Calculated properties

compound & space group & system & theory & result \\
\hline
ZnSiO3 & Ibam & Mn_Zn, substitution level 1/8 & DFT (PBEsol) & net spin moment of the cell 5 μB; largest spin moment on one atom 4.072 μB \\
CoSbS3 & C2/m & sheet, 1 layer & rev-vdW-DF2 & theoretical smallest direct gap 0.268 eV \\